CuS2F [C2221]
functional: r²SCAN+rVV10
states at the Fermi level per eV per atom of its element (Cu 3d): 0.14
states at the Fermi level per eV per atom of its element (S 3p): 0.15
states at the Fermi level per eV per atom of its element (F 2p): 0.018

In3Te4 [C2/m]
functional: r²SCAN+rVV10
states at the Fermi level per eV per atom of its element (In 5s): 0.18
states at the Fermi level per eV per atom of its element (In 5p): 0.067
states at the Fermi level per eV per atom of its element (Te 5s): 0.012
states at the Fermi level per eV per atom of its element (Te 5p): 0.19

TaCoRuIn [F-43m]
functional: r²SCAN
states at the Fermi level per eV per atom of its element (Ta 5d): 0.43
states at the Fermi level per eV per atom of its element (Co 3d): 0.35
states at the Fermi level per eV per atom of its element (Ru 4d): 0.40
states at the Fermi level per eV per atom of its element (In 5s): 0.012
states at the Fermi level per eV per atom of its element (In 5p): 0.20

YMgFe [Cmcm]
functional: r²SCAN
states at the Fermi level per eV per atom of its element (Y 4d): 0.67
states at the Fermi level per eV per atom of its element (Fe 3d): 0.56

SmRuGe [Pnma]
functional: r²SCAN
states at the Fermi level per eV per atom of its element (Sm 5d): 0.59
states at the Fermi level per eV per atom of its element (Ru 4d): 0.80
states at the Fermi level per eV per atom of its element (Ge 4s): 0.020
states at the Fermi level per eV per atom of its element (Ge 4p): 0.45

Ba3CaPd8 [R3m]
functional: r²SCAN
states at the Fermi level per eV per atom of its element (Ba 5d): 0.32
states at the Fermi level per eV per atom of its element (Ca 3d): 0.11
states at the Fermi level per eV per atom of its element (Pd 4d): 0.14

Pd8Ga2P [P4/mmm]
functional: r²SCAN
states at the Fermi level per eV per atom of its element (Pd 4d): 0.20
states at the Fermi level per eV per atom of its element (Ga 4s): 0.17
states at the Fermi level per eV per atom of its element (Ga 4p): 0.15
states at the Fermi level per eV per atom of its element (P 3p): 0.27

Ta3O8 [Pmma]
functional: r²SCAN
states at the Fermi level per eV per atom of its element (Ta 5d): 0.005
states at the Fermi level per eV per atom of its element (O 2p): 0.32